{"formula": "Te4S5", "sg": "P1, triclinic", "xc": "DFT (PBEsol)", "remark": "doubtful", "static k value": 24.0}
{"formula": "SiGe2N4", "sg": "I-42d, tetragonal", "xc": "DFT (PBEsol)", "static k value": 11.1}
{"formula": "RbNa2BO3", "sg": "Pmmn, orthorhombic", "xc": "DFT (PBE)", "static k value": 7.3}
{"formula": "Sc2AlBiO6", "sg": "R3, rhombohedral", "xc": "DFT (PBEsol)", "static k value": 26.5}
{"formula": "Cs4BrCl3", "sg": "Im-3m", "xc": "DFT (PBEsol)", "static k value": 8.7}
{"formula": "ordered AlAs0.5P0.5", "sg": "P-4m2, tetragonal", "xc": "DFT (PBE)", "remark": "doubtful", "static k value": 11.0}
{"formula": "nordenskiöldine (CaB2SnO6)", "xc": "DFT (PBEsol)", "static k value": 9.1}
{"formula": "zinc metasilicate", "sg": "C2/m, monoclinic", "xc": "DFT (PBE)", "static k value": 14.5}
{"formula": "ordered CdSe0.5S0.5", "sg": "P-4m2, tetragonal", "xc": "DFT (PBEsol)", "remark": "doubtful", "static k value": 11.3}
{"formula": "vacancy-ordered double perovskite rubidium hexachlorostannate", "xc": "DFT (PBEsol)", "static k value": 7.6}
{"formula": "ordered CsCl0.5Br0.5", "sg": "R-3m, rhombohedral", "xc": "DFT (PBE)", "static k value": 6.2}
{"formula": "Li3In2CoO6", "sg": "C2/m", "xc": "DFT (PBEsol)", "remark": "doubtful", "static k value": 18.2}
{"formula": "Ti4Pt4SiGe3", "sg": "P-43m, cubic", "xc": "DFT (PBEsol)", "remark": "doubtful", "static k value": 23.9}
{"formula": "ordered Ba0.25Sr0.75Te", "sg": "Pm-3m, cubic", "xc": "DFT (PBEsol)", "static k value": 12.5}
{"formula": "Sc3InGa2N6", "sg": "Cm, monoclinic", "xc": "DFT (PBEsol)", "remark": "doubtful", "static k value": 51.4}
{"formula": "Mg3Zn2CdS3Se3", "sg": "P31m, trigonal", "xc": "DFT (PBEsol)", "static k value": 8.5}
{"formula": "Sn2SiGeO8", "sg": "Immm", "xc": "DFT (PBE)", "remark": "doubtful", "static k value": 14.4}
{"formula": "TiGeAs2O", "sg": "P21", "xc": "DFT (PBE)", "remark": "doubtful", "static k value": 35.1}
{"formula": "B2 potassium chloride", "xc": "DFT (PBEsol)", "static k value": 7.8, "experiment": "KCl (NaCl structure, Fm-3m): static permittivity 4.8 (294 K, at 1 MHz)"}
{"formula": "scheelite-type potassium pertechnetate", "sg": "I41/a, tetragonal", "xc": "DFT (PBEsol)", "static k value": 5.8}
{"formula": "AlB3N4", "sg": "Amm2, orthorhombic", "xc": "DFT (PBEsol)", "static k value": 8.5}
{"formula": "NaSrP", "sg": "P-62m, hexagonal", "xc": "DFT (PBEsol)", "remark": "doubtful", "static k value": 17.9}
{"formula": "Mg3ZnSnSiO8", "sg": "R3m, rhombohedral", "xc": "r2SCAN+D3(BJ)-ATM", "static k value": 10.4}
{"formula": "potassium tetrabromopalladate(II)", "sg": "P4/mmm, tetragonal", "xc": "DFT (PBEsol)", "remark": "doubtful", "static k value": 5.7}